* tetragonal ordered Ba0.25Ca0.75S (space group P4/mmm), lattice fixed to that of BaSr3S4: SevenNet-l3i5 (machine-learned potential) bulk elastic modulus 30 GPa
* hexagonal potassium zirconium fluoride (K2ZrF6) (space group P-62m): GGA-PBEsol bulk elastic modulus 55 GPa
* tetragonal palladium silver sulfide (Pd5Ag2S) (space group I4mm): PET-OMat-S (machine-learned potential) bulk elastic modulus 111 GPa
* trigonal CrIrGa intermetallic (space group P3m1): GGA-PBEsol (remark: doubtful) bulk elastic modulus 208 GPa